Simulation summary

Mg₃ZnCd₆In₆ (P1, triclinic); PBEsol; mean bond length at the Zn site for 12-fold coordination 3.105 Å
ZnCd (C2/m); PBEsol; mean bond length at the Zn site for 12-fold coordination 2.945 Å; mean bond length at the Cd site for 12-fold coordination 3.014 Å
ZnIn₃Al₆ (P1, triclinic); PBEsol (remark: doubtful: the result may have an error that comes from the set-up or the analysis); mean bond length at the Zn site for 12-fold coordination 3.048 Å; mean bond length at the In site for 12-fold coordination 3.220 Å
Tl3Zn (Imm2); PBEsol; mean bond length at the Zn site for 12-fold coordination 3.321 Å